[PBEsol+DMFT] tetragonal MnRh₅Au₂ (I4/mmm, no. 139) (remark: not the ground state): max. long-lived d moment (PM state) = 3.084 μB, largest instantaneous d-electron local moment = 3.403 μB
[PBEsol+DMFT] tetragonal Sr₂TiRuO₆ (P4/mmm, no. 123), P4/mmm ordering, 33% unlike pairs: max. long-lived d moment (PM state) = 0.855 μB, largest instantaneous d-electron local moment = 1.732 μB, quasiparticle mass renormalization = 1.954
[PBEsol+DMFT] hexagonal Ni₃Co (P6₃/mmc, no. 194), under biaxial strain of -2.4% in the (0001) plane: max. long-lived d moment (PM state) = 1.139 μB, largest instantaneous d-electron local moment = 1.693 μB, quasiparticle mass renormalization = 2.393
[PBEsol+DMFT] tetragonal Fe₄Pd₃Ni (I4/mmm, no. 139): max. long-lived d moment (PM state) = 2.588 μB, largest instantaneous d-electron local moment = 2.794 μB
[PBEsol+DMFT] Mn2IrAl2B2 (Cmmm), on the lattice of Mn2CoAl2B2: max. long-lived d moment (PM state) = 0.518 μB, largest instantaneous d-electron local moment = 1.871 μB, quasiparticle mass renormalization = 1.623
[PBEsol+DMFT] orthorhombic FePt₂B (Pnma, no. 62), fixed FeCo₂B cell: max. long-lived d moment (PM state) = 0.825 μB, largest instantaneous d-electron local moment = 1.834 μB, quasiparticle mass renormalization = 1.772
[PBEsol+DMFT] L12 FePd₃ (Pm3̄m, no. 221), -2.4% uniaxial deformation along [110], cell otherwise fixed: max. long-lived d moment (PM state) = 2.947 μB, largest instantaneous d-electron local moment = 3.062 μB
[PBEsol+DMFT] rhombohedral V₄IrNi₃ (R3̄m, no. 166): max. long-lived d moment (PM state) = 0.764 μB, largest instantaneous d-electron local moment = 2.068 μB, quasiparticle mass renormalization = 1.603
[PBEsol+DMFT] hexagonal VNiBi (P6₃/mmc, no. 194) (remark: not the ground state): max. long-lived d moment (PM state) = 1.836 μB, largest instantaneous d-electron local moment = 2.577 μB, quasiparticle mass renormalization = 3.219
[PBEsol+DMFT] Co5Al (P-62m): max. long-lived d moment (PM state) = 0.611 μB, largest instantaneous d-electron local moment = 1.534 μB, quasiparticle mass renormalization = 1.946
[PBEsol+DMFT] orthorhombic Ni₅Cu₇ (Cmmm, no. 65): max. long-lived d moment (PM state) = 0.244 μB, largest instantaneous d-electron local moment = 1.000 μB, quasiparticle mass renormalization = 1.886
[PBEsol+DMFT] CoGeO3 (Cmcm) (remark: not the ground state): max. long-lived d moment (PM state) = 2.910 μB, largest instantaneous d-electron local moment = 2.927 μB